* delafossite copper gallium oxide (space group R$\bar{3}$m), palladium replacing copper, 7.69% Pd doping: DFT-r2SCAN total spin moment m$_{s}$ of the cell 1 Bohr magnetons, maximum spin magnetic moment on a single atom 0.347 Bohr magnetons
* KH$_{4}$MnO$_{2}$Cl$_{3}$ (space group P$\bar{1}$), nitrogen replacing oxygen (site 2 of 2), 1 out of 8: DFT-r2SCAN total spin moment m$_{s}$ of the cell 19 Bohr magnetons, maximum spin magnetic moment on a single atom 4.408 Bohr magnetons